* rhombohedral AlInO3 in No. 155: DFT (LDA) cell volume per atom 10.4 Å³/atom
* tetragonal HfNbO8Zr2 in No. 121: DFT-PBEsol cell volume per atom 10.9 Å³/atom